Simulation summary

r²SCAN+rVV10 gives the etch step (*O)3Si(OH) + H2O(g) + H2O(g) → (*O)2Si(OH)2 + *OH + H2O(g) (H2O breaking the Si-O back bond, with a second H2O as the proton's relay) on amorphous SiO2 with 1.4 free OH per nm² (at the Si that starts bonded to O at 1.62, O at 1.64, O at 1.64 and O at 1.66 Å, whose 1.66 Å bond breaks, 1.45 nm² cell) (remark: one patch of a glass that a learned potential made; one site of one small amorphous model; the surface is metastable, as it has a lower form; charges from the smooth valence density) a net atomic charge of the reacting Si in the TS from Bader analysis of 3.21 e.

r²SCAN+rVV10 predicts that the etch step (*N)2(*NH)SiCl + HF(g) + H2O(g) → (*N)2(*NH)SiF + HCl(g) + H2O(g) (HF replacing Cl, with H2O as the proton's relay) on (0001) face of beta-Si3N4 bearing 6.0 chlorine atoms and 6.0 NH groups per square nanometer (1.50 nm² surface cell) (remark: charges from the smooth valence density) has a net atomic charge of the reacting Si in the TS from Bader analysis of 3.04 e, a net atomic charge of the reacting Cl in the TS from Bader analysis of -0.70 e, a net atomic charge of the reacting F in the TS from Bader analysis of -0.84 e and a net atomic charge of the reacting O in the TS from Bader analysis of -1.30 e.